Calculated properties

a-SiO₂ with a free-OH surface coverage of 1.4 groups/nm², etch step (*O)3Si(OH) + HF(g) + H2O(g) → (*O)3SiF + H2O(g) + H2O(g) (HF replacing OH, with H2O as the proton's relay), reaction site: Si, initial bonds to O: 1.62, 1.64, 1.64 and 1.66 Å, bond broken: 1.62 Å, cell area: 1.45 nm² | rev-vdW-DF2//r²SCAN+rVV10 (remark: r2SCAN+rVV10 missed its lab check on barriers; one patch of a glass that a learned potential made; one site of one small amorphous model; other bonds change too; the surface is metastable, as it has a lower form) | transition-state energy (relative to the separated reactants): -0.45 eV | reverse barrier (from the adsorbed products): 0.66 eV | overall barrier (largest rise from any state to a later one, desorption included): 0.73 eV
bare Cu(111), reaction [C6H4N3]* + Hf(NMe2)4 → NMe2* + [C6H4N3]Hf(NMe2)3* (Hf(NMe2)4 = tetrakis(dimethylamido)hafnium) at a full inhibitor layer of benzotriazole (bound by benzotriazole → C6H4N3* + ½ H2; 4.7 per nm²), 1.48 nm² cell | rev-vdW-DF2//r²SCAN+rVV10 (remark: not checked against measurements; a structure isn't fully relaxed; from a constrained structure, not a true saddle) | transition-state energy (relative to the separated reactants): 4.91 eV | activation barrier (from the adsorbed state): 5.50 eV
bare (110) face of tungsten, reaction MoO2Cl2 → MoO2Cl* + Cl* at a full inhibitor layer of acetic acid (bound by AcOH → C2H3O2* + ½ H2; 7.4 per nm²), A = 1.48 nm² per cell | optB88-vdW//r²SCAN+rVV10 (remark: not checked against measurements; from a constrained structure, not a true saddle; the inhibitors move aside, over an unknown barrier) | transition-state energy (relative to the separated reactants): 0.87 eV
bare (0001) face of ruthenium, reaction HfCp2Cl2 → C10H9Cl2Hf* + H* (by C-H scission; HfCp2Cl2 = dichlorobis(cyclopentadienyl)hafnium) at a full inhibitor layer of aniline (bound by aniline → C6H6N* + ½ H2; 1.9 per nm²), A = 1.57 nm² per cell | rev-vdW-DF2//r²SCAN+rVV10 (remark: not checked against measurements) | transition-state energy (relative to the separated reactants): -0.28 eV | activation barrier (from the adsorbed state): 0.54 eV | shift of the transition-state energy by the inhibitor (inhibited less uninhibited surface, each at its best site): 1.32 eV | reaction energy (from the separated reactants to the adsorbed products): -0.76 eV
clean TiN(100) surface, reaction [C5H7O2]* + Mo(C6H6)2 → [C5H7O2]Mo(C6H6)* + C6H6 at a full inhibitor layer of acetylacetone (enol) (bound by Hacac → C5H7O2* + ½ H2; 3.4 per nm²), A = 1.78 nm² per cell | optB88-vdW//r²SCAN+rVV10 (remark: not checked against measurements; a higher saddle may lie on the way; a spectator ligand has slipped on or left its metal; a structure isn't fully relaxed; an unconfirmed saddle) | transition-state energy (relative to the separated reactants): 3.25 eV
bare C54-TiSi2(001), reaction Ru(tmm)(CO)3 → Ru(tmm)(CO)2* + CO* (Ru(tmm)(CO)3 = tricarbonyl(trimethylenemethane)ruthenium) at a full inhibitor layer of pyridine (bound by pyridine → C5H4N* + H*; 3.8 per nm²), less one molecule per cell,, 1.57 nm² cell | r²SCAN+rVV10 (remark: not checked against measurements; the slab has a lower form; the top may be a constrained point on the way into the layer) | transition-state energy (relative to the separated reactants): 1.81 eV | shift of the transition-state energy by the inhibitor (inhibited less uninhibited surface, each at its best site): 4.20 eV
H-passivated Si(100)-2×1 with each dimer atom bonded to one H, reaction [C4H9O3P]H* + HfCl4 → [C4H9O3P]HfCl3* + HCl at a full inhibitor layer of butylphosphonic acid (bound by BuPO3H2 + H* → PC4H10O3* + H2; 5.1 per nm²), less one molecule per cell,, A = 1.18 nm² per cell | r²SCAN+rVV10 (remark: not checked against measurements; from a constrained structure, not a true saddle; the products lie above the transition state) | transition-state energy (relative to the separated reactants): 0.02 eV
amorphous HfO₂ with a surface OH concentration of 6.7 per nm², reaction O-H* + AlCl3 → O-AlCl2* + HCl (first ligand exchange), A = 1.19 nm² per surface cell | ωB97M-V//r²SCAN+rVV10 (remark: r2SCAN+rVV10 missed its lab check on barriers; a higher saddle may lie on the way; one patch of a glass that a learned potential made) | transition-state energy (relative to the separated reactants): -1.84 eV | reverse barrier (from an intermediate): 0.58 eV
OH-terminated amorphous Al₂O₃ (7.2 OH nm⁻²), reaction O-H* + GaMe3 → O-GaMe2* + CH4 (GaMe3 = trimethylgallium) at a full inhibitor layer of (dimethylamino)trimethylsilane (bound by SiMe3(NMe2) + H* → SiC3H9* + C2H7N; 2.7 per nm²), less one molecule per cell,, A = 1.11 nm² per cell | ωB97M-V//r²SCAN+rVV10 (remark: not checked against measurements; one patch of a glass that a learned potential made; the slab has a lower form) | transition-state energy (relative to the separated reactants): -0.79 eV | activation barrier (from the adsorbed state): 0.51 eV | shift of the transition-state energy by the inhibitor (inhibited less uninhibited surface, each at its best site): -0.06 eV | reaction energy (from the separated reactants to the adsorbed products): -2.71 eV | reaction energy (from the separated reactants to the separated products): -2.43 eV
hydroxylated m-ZrO₂(-111), bridging OH coverage 4.5 nm⁻², reaction O-H* + Hf(NMe2)4 → O-Hf(NMe2)3* + HNMe2 (Hf(NMe2)4 = tetrakis(dimethylamido)hafnium) at a full inhibitor layer of trimethoxy(propyl)silane (bound by Si(nPr)(OMe)3 + H* → SiC5H13O2* + CH4O; 2.3 per nm²), A = 1.33 nm² per cell | optB88-vdW//r²SCAN+rVV10 (remark: not checked against measurements; from a constrained structure, not a true saddle) | transition-state energy (relative to the separated reactants): 3.10 eV | activation barrier (from the adsorbed state): 3.90 eV | shift of the transition-state energy by the inhibitor (inhibited less uninhibited surface, each at its best site): 5.32 eV
borophosphosilicate glass (BPSG) with 3 B and 2 P atoms per 14 Si atoms (Si₂₈B₆P₄O₇₅ cell), reaction B-O + H2 → B-H + H-O of one molecule with one B-O bond, one typical scissile bond of 1.35 Å, first coordination shell of the attacked B: 3 O, of the leaving O: 1 B and 1 Si subtending 142° | rev-vdW-DF2 on r²SCAN+rVV10 geometries (remark: barely checked against measurements; the glass is a bond-switching model; probably about 0.2 eV too low, to judge by coupled cluster on molecules) | transition-state energy (relative to the free gas and the empty glass): 2.01 eV | activation barrier (from the molecule's lowest state beside the bond): 2.12 eV
amorphous phase of Ga₂O₃, reaction Ga-O + H2O → Ga-OH + H-O of one molecule with one Ga-O bond, one bond chosen for product stability, 1.79 Å long, coordination 4 O at the attacked Ga and 2 Ga at the leaving O, angle at that O 103° | PBE0-D3(BJ) on r²SCAN+rVV10 geometries (remark: barely checked against measurements; a learned potential made the glass; other bonds change too; probably about 0.2 eV too low, to judge by coupled cluster on molecules; the search is unsure in glasses with a metal; the attacked bond doesn't fully break) | transition-state energy (relative to the free gas and the empty glass): -0.23 eV
a-Si₂N₂O surface with 1.7 NH₂ nm⁻², 3.4 OH nm⁻² and 3.4 NH nm⁻², reaction O-H* + MoCl5 → O-MoCl4* + HCl at a full inhibitor layer of (dimethylamino)trimethylsilane (bound by SiMe3(NMe2) + H* → SiC3H9* + C2H7N; 2.5 per nm²), less one molecule per cell,, A = 1.18 nm² per cell | rev-vdW-DF2//r²SCAN+rVV10 (remark: not checked against measurements; an unconfirmed saddle; its edge-sharing tetrahedra may be unusually reactive; one patch of a glass that a learned potential made; the slab has a lower form) | transition-state energy (relative to the separated reactants): 0.00 eV | activation barrier (from the adsorbed state): 0.61 eV | shift of the transition-state energy by the inhibitor (inhibited less uninhibited surface, each at its best site): 0.72 eV
OH-terminated amorphous Ta₂O₅ (4.7 OH nm⁻²), reaction O-[C3H9Si]* + MoCl5 → O-MoCl4* + [C3H9Si]Cl at a full inhibitor layer of (dimethylamino)trimethylsilane (bound by SiMe3(NMe2) + H* → SiC3H9* + C2H7N; 3.9 per nm²), less one molecule per cell,, A = 1.27 nm² per cell | HSE06-D3(BJ)//r²SCAN+rVV10 (remark: not checked against measurements; one patch of a glass that a learned potential made; the slab has a lower form) | transition-state energy (relative to the separated reactants): 1.99 eV | activation barrier (from the adsorbed state): 2.67 eV | reaction energy (from the separated reactants to the adsorbed products): 0.12 eV | reaction energy (from the separated reactants to the separated products): -0.39 eV
amorphous Si₃N₄, surface groups: 4.3 NH₂/nm² + 4.3 NH/nm², reaction Ru(dmbd)(CO)3 → Ru(dmbd)(CO)2* + CO (Ru(dmbd)(CO)3 = tricarbonyl(2,3-dimethylbutadiene)ruthenium) at a full inhibitor layer of acetylacetone (enol) (bound by Hacac + NH2* → C5H7O2* + NH3; 3.4 per nm²), less one molecule per cell,, A = 1.16 nm² per cell | r²SCAN+rVV10 (remark: not checked against measurements; a higher saddle may lie on the way; a spectator ligand has slipped on or left its metal; from a constrained structure, not a true saddle; its edge-sharing tetrahedra may be unusually reactive; one patch of a glass that a learned potential made; the constraint may raise the top; the slab has a lower form; the true top may be higher) | transition-state energy (relative to the separated reactants): 2.96 eV | activation barrier (from the adsorbed state): 3.74 eV | shift of the transition-state energy by the inhibitor (inhibited less uninhibited surface, each at its best site): 1.96 eV
a-SiCN:H (39 at.% H, Si₃₆N₂₂C₂₈H₅₄), reaction Si-CH3 + H2 → Si-H + CH4 of one molecule with one Si-CH3 bond, for one representative 1.87 Å Si–C bond, attacked Si coordinated by 2 N and 2 C, leaving C by 3 H and 1 Si, at 107°, 111° and 115° to the breaking bond | r²SCAN on r²SCAN+rVV10 geometries (remark: barely checked against measurements; the glass is a bond-switching model; other bonds change too; probably about 0.2 eV too low, to judge by coupled cluster on molecules) | transition-state energy (relative to the free gas and the empty glass): 2.90 eV | activation barrier (from the molecule's lowest state beside the bond): 2.90 eV